Simulation summary

CdHg2ZnTe4 [P-4m2], +2% biaxial strain in the (110) plane; DFT-r2SCAN; strain-induced change in total energy 3.568 meV per atom; avg. in-plane stress (+ = tension) 0.837 GPa
CuBC₄N₄ [P4̄3m, cubic], -4.5% axial strain along [001] at fixed cross-section; DFT-r2SCAN; strain-induced change in total energy 7.642 meV per atom; applied uniaxial stress (σ > 0 for tension) -3.532 GPa
SnGeO4 [Cmmm], +1.5% biaxial strain in the (001) plane; DFT-r2SCAN; strain-induced change in total energy 4.998 meV per atom; avg. in-plane stress (+ = tension) 5.252 GPa
SC16 GaAs, biaxially strained by +1.5% in the (111) plane; PBEsol+D3(BJ); strain-induced change in total energy 4.119 meV per atom; avg. in-plane stress (+ = tension) 2.164 GPa